Within B2GP-PLYP-D3(BJ)//ωB97X-D3(BJ), gas-phase dissociative attachment (e + Ru(O<sub>2</sub>CH) → O<sub>2</sub>CH + Ru⁻) (remark: not checked against measurements; an atom's spin-orbit lowering may be too small) is found to have a thermochemical threshold energy at 0 K of 3.03 eV.
Within PBE0-D3(BJ)//ωB97X-D3(BJ), the gas-phase ion-pair formation e⁻ + Sn(iPr)(NMe2) → Sn(iPr)⁺ + NMe2⁻ + e⁻ (remark: not checked against measurements) is found to have a thermochemical threshold energy at 0 K of 8.78 eV.